DFT results

Calculations on an O atom (bonded to 3 Ga; 1.71 Å from the defect) at interstitial H (charge +1; as a hydroxyl; nearest metals Ga at 2.3 Å, Ga at 2.6 Å, In at 2.7 Å, Ga at 2.9 Å and Ga at 3.1 Å) in amorphous InGaZnO4 of low density (4.75 g/cm³) with LAK on r2SCAN geometries (remark: such values missed their lab check; a learned potential made the glass; includes a lasting rearrangement of the glass) yield a quadrupole coupling C_Q of ¹⁷O of 4.16 MHz.
Calculations on Sn adsorbed on free-standing single-layer h-BN with HSE06 (remark: the conduction band edge is a weakly bound state; such values missed their lab check) yield a transition level below conduction band (+2/+1) of 6.93 eV, a transition level below conduction band (+1/0) of 4.37 eV and a transition level below conduction band (0/-1) of 0.79 eV.